First-principles data

| formula | symmetry | method | result |
|---|---|---|---|
| monoclinic KBeInF6 | #11 | r²SCAN | quadrupole coupling size (Be) 0.215 MHz; highest NQR line (Be) 0.124 MHz; field gradient Vzz (In) 5.06 ×10²¹ V/m²; field gradient's asymmetry (In) 0.81; quadrupole coupling size (In) 94.4 MHz; highest NQR line (In) 14.9 MHz |
| monoclinic CsKIn2Cl4 | #10 | r²SCAN+rVV10 | quadrupole coupling size (K) 0.692 MHz; highest NQR line (K) 0.384 MHz |
| tetragonal Ba2NiPdN | #123 | r²SCAN | quadrupole coupling size (Ni) 11.2 MHz; highest NQR line (Ni) 5.61 MHz; field gradient Vzz (N) -2.56 ×10²¹ V/m²; field gradient's asymmetry (N) 0.00; quadrupole coupling size (N) 1.26 MHz; highest NQR line (N) 0.948 MHz |
| Pd12Cu6In | R-3 | r²SCAN | quadrupole coupling size (In) 6.30 MHz; highest NQR line (In) 1.05 MHz |